SG4 gives FeCuTi4Si4 (Cm, #8) (remark: doubtful: it includes the strain energy of another functional's geometry) an energy of mixing from FeTi2Si2 and CuTi2Si2 in the C2/m structure of 23.36 meV/atom.